Computed values

* Si-doped InAlP2 (P-4m2, 1.4×10²¹ cm⁻³, 12.5% of Al sites substituted), ordered alloy, periodic array of neutral dopants, at the undoped r2SCAN lattice, no spin-orbit coupling: LAK on r²SCAN geometries (remark: not checked against measurements) net magnetic moment per dopant 0.14 μ_B, magnetic moment of the silicon atom 0.02 μ_B, magnetic moment on the atoms neighboring Si 0.01 μ_B
* cubic BN (F-43m) with Si on 6.25% of the N sites (5.3×10²¹ cm⁻³), periodic array of neutral dopants, at the undoped r2SCAN lattice, site symmetry -43m, no spin-orbit coupling: LAK on r²SCAN geometries (remark: not checked against measurements; another form is close in energy, and other methods may prefer it; its carriers are neither clearly free nor bound) net magnetic moment per dopant 0.99 μ_B, magnetic moment of the silicon atom 0.22 μ_B, magnetic moment on the atoms neighboring Si 0.27 μ_B
* P-4m2 phase of Si3Ge with nitrogen substituted for 0.694% of its silicon atoms (2.5×10²⁰ dopants per cm³), ordered alloy, periodic array of neutral dopants, site beside 4 Si, at the undoped r2SCAN lattice, site symmetry m, no spin-orbit coupling: r2SCAN meta-GGA (remark: not checked against measurements) net magnetic moment per dopant 1 μ_B, magnetic moment of the nitrogen atom 0.05 μ_B, magnetic moment on the atoms neighboring N 0.24 μ_B
* rutile GeO2 (P42/mnm) containing 1.5×10²¹ cm⁻³ substitutional Mo on Ge sites (4.17% site fraction), periodic array of neutral dopants, at the undoped r2SCAN lattice, no spin-orbit coupling: LAK on r²SCAN geometries (remark: not checked against measurements) net magnetic moment per dopant 2 μ_B, magnetic moment of the molybdenum atom 1.69 μ_B, magnetic moment on the atoms neighboring Mo 0.05 μ_B
* GaP (F-43m) with C on 6.25% of the Ga sites (1.5×10²¹ cm⁻³), periodic array of neutral dopants, at the undoped r2SCAN lattice, no spin-orbit coupling: LAK on r²SCAN geometries (remark: not checked against measurements) net magnetic moment per dopant 0.66 μ_B, magnetic moment of the carbon atom 0.09 μ_B, magnetic moment on the atoms neighboring C 0.15 μ_B
* F-43m SiGe host with vanadium incorporated at 3.12% of the silicon lattice positions (7.3×10²⁰ cm⁻³), ordered alloy, periodic array of neutral dopants, at the undoped r2SCAN lattice, no spin-orbit coupling: TASK on r²SCAN geometries (remark: not checked against measurements) net magnetic moment per dopant 2.75 μ_B, magnetic moment of the vanadium atom 2.45 μ_B, magnetic moment on the atoms neighboring V -0.21 μ_B
* 2H-MoS2 (space group P63/mmc) with Cl replacing 2.08% of the S atoms (7.7×10²⁰ cm⁻³), bulk layered crystal, periodic array of neutral dopants, at the undoped r2SCAN+rVV10 lattice, site symmetry m, no spin-orbit coupling: LAK on r²SCAN+rVV10 geometries (remark: not checked against measurements; another form is close in energy, and other methods may prefer it) net magnetic moment per dopant 1 μ_B, magnetic moment of the chlorine atom 0.07 μ_B, magnetic moment on the atoms neighboring Cl 0.96 μ_B
* Pb-substituted In2O3 (Ia-3, 3.12% of In atoms replaced, dopant density 9.5×10²⁰ cm⁻³), periodic array of neutral dopants, site beside 6 O, at the undoped r2SCAN lattice, site symmetry 2, no spin-orbit coupling: LAK on r²SCAN geometries (remark: not checked against measurements; another form is close in energy, and other methods may prefer it; its carriers are neither clearly free nor bound) net magnetic moment per dopant 0.48 μ_B, magnetic moment of the lead atom 0.14 μ_B, magnetic moment on the atoms neighboring Pb 0.24 μ_B
* AlP (F-43m) with C on 3.12% of the Al sites (7.6×10²⁰ cm⁻³), periodic array of neutral dopants, at the undoped r2SCAN lattice, no spin-orbit coupling: HSE06 on r²SCAN geometries (remark: not checked against measurements) net magnetic moment per dopant 1 μ_B, magnetic moment of the carbon atom 0.12 μ_B, magnetic moment on the atoms neighboring C 0.17 μ_B
* heavily doped InGaZnO4 (R3m) in which 3.1×10²¹ lead atoms per cm³ replace 25% of the gallium atoms, crystal with Ga and Zn in separate layers, periodic array of neutral dopants, at the undoped r2SCAN lattice, no spin-orbit coupling: TASK on r²SCAN geometries (remark: not checked against measurements; its carriers are neither clearly free nor bound) net magnetic moment per dopant 0.74 μ_B, magnetic moment of the lead atom 0.25 μ_B, magnetic moment on the atoms neighboring Pb 0.45 μ_B
* Si (Fd-3m) with Cd on 1.56% of the Si sites (7.7×10²⁰ cm⁻³), periodic array of neutral dopants, at the undoped r2SCAN lattice, no spin-orbit coupling: HSE06 on r²SCAN geometries (remark: not checked against measurements; its carriers are neither clearly free nor bound) net magnetic moment per dopant 2 μ_B, magnetic moment of the cadmium atom 0.19 μ_B, magnetic moment on the atoms neighboring Cd 0.38 μ_B
* heavily vanadium-doped SiGe (F-43m, 1.5×10²¹ dopant atoms/cm³ on 6.25% of the silicon sites), ordered alloy, periodic array of neutral dopants, at the undoped r2SCAN lattice, no spin-orbit coupling: HSE06 on r²SCAN geometries (remark: not checked against measurements; unreliable, as the coarse k-mesh may polarize the carriers falsely; its carriers are neither clearly free nor bound) net magnetic moment per dopant 3 μ_B, magnetic moment of the vanadium atom 2.41 μ_B, magnetic moment on the atoms neighboring V 0.00 μ_B
* Mg-substituted SiGe (F-43m, Si-site dopant fraction 6.25%, dopant concentration 1.5×10²¹ cm⁻³), ordered alloy, periodic array of neutral dopants, at the undoped r2SCAN lattice, site symmetry -43m: r2SCAN meta-GGA (remark: not checked against measurements; the moment in the relaxation may come from a coarse k-mesh) net magnetic moment per dopant 0.86 μ_B
* 2H-MoTe2 (space group P63/mmc) with F replacing 1% of the Te atoms (2.6×10²⁰ cm⁻³), bulk layered crystal, periodic array of neutral dopants, at the undoped r2SCAN+rVV10 lattice, site symmetry m, no spin-orbit coupling: TASK on r²SCAN+rVV10 geometries (remark: not checked against measurements; another form is close in energy, and other methods may prefer it) net magnetic moment per dopant 1 μ_B, magnetic moment of the fluorine atom 0.03 μ_B, magnetic moment on the atoms neighboring F 1.22 μ_B
* Te-doped AlN (P63mc, 6.25% of N sites substituted, 3.0×10²¹ cm⁻³), periodic array of neutral dopants, at the undoped r2SCAN lattice, no spin-orbit coupling: TASK on r²SCAN geometries (remark: not checked against measurements; the structure may be peculiar to so small a cell) net magnetic moment per dopant 1 μ_B, magnetic moment of the tellurium atom 0.00 μ_B, magnetic moment on the atoms neighboring Te 0.27 μ_B
* orthorhombic Pmc2₁ MgZnO2 with Mo at 2.6×10²¹ cm⁻³ on 12.5% of Mg sites, ordered alloy, periodic array of neutral dopants, at the undoped r2SCAN lattice, site symmetry 1, no spin-orbit coupling: r2SCAN meta-GGA (remark: not checked against measurements; the host is distorted throughout the cell; another form is close in energy, and other methods may prefer it) net magnetic moment per dopant 2 μ_B, magnetic moment of the molybdenum atom 1.61 μ_B, magnetic moment on the atoms neighboring Mo 0.16 μ_B